Simulation summary

hexagonal neptunium tribromide in P6<sub>3</sub>/m, No. 176 ((0001) in-plane biaxial strain of +1.6%) was studied in HSE03, where its net magnetization equals 1.00 μ_B/atom.
Within MACE-MPA-0 (machine-learned potential), rhombohedral BAl<sub>4</sub>PSb<sub>4</sub> in R3m, No. 160 is found to have a Hill shear modulus of 26.05 GPa, an E<sub>VRH</sub> of 68.65 GPa, an elastic stiffness c11 of 98.27 GPa, an elastic stiffness c12 of 43.12 GPa, an elastic stiffness c13 of 42.05 GPa and an elastic stiffness c33 of 115.2 GPa.